DFT results

compound  space group  system  functional  result
Sr2MnFeO5  Fmmm  -  PBE+U  magnetization M 0.11 μ_B/atom
Nb₄AlC₃ MAX phase  -  -1.5% biaxial strain in the (11-20) plane  PBE  density of states within about 0.4 eV of the Fermi energy 0.295 states/eV per atom; elastic strain energy 8.434 meV atom⁻¹; average in-plane stress (σxx + σyy)/2 (tensile > 0) -6.879 GPa
CdZnSeTe  R3m  -  Stillinger-Weber (force field)  cell volume per atom 28.1 Å³ per atom
CoVSi2  P4/mmm  -  PBE  density of states within about 0.2 eV of the Fermi energy 0.874 states/eV per atom; mean magnitude of the group velocity on the Fermi surface 1.973 10⁵ m/s